Computed values

tetragonal RuIr₃ (I4/mmm, #139) / r²SCAN / resistivity times mean free path along worst axis 4.23 ×10⁻¹⁶ Ω m²
orthorhombic Li₂Ag₂Cl₅ (Ima2, #46) / r²SCAN / resistivity times mean free path along worst axis 100 ×10⁻¹⁶ Ω m²
tetragonal Ti₄CuZn₅ (P4/mmm, #123) / r²SCAN / resistivity times mean free path along worst axis 25.4 ×10⁻¹⁶ Ω m² / spin polarisation of current 3 %
orthorhombic La₂MnRhSi₄ (Amm2, #38) / r²SCAN / resistivity times mean free path along worst axis 40.8 ×10⁻¹⁶ Ω m²
rhombohedral ScIr₃Si₇ (R3̄c, #167) / r²SCAN / resistivity times mean free path along worst axis 370 ×10⁻¹⁶ Ω m²
monoclinic Pt₂Ge₅ (C2/c, #15) / r²SCAN / resistivity times mean free path along worst axis 55.0 ×10⁻¹⁶ Ω m²
Ti6RuSb2 (P-62m) / r²SCAN / resistivity times mean free path along worst axis 46.6 ×10⁻¹⁶ Ω m²
AgTeSe (R3m) / r²SCAN+rVV10 / resistivity times mean free path along worst axis 17.5 ×10⁻¹⁶ Ω m²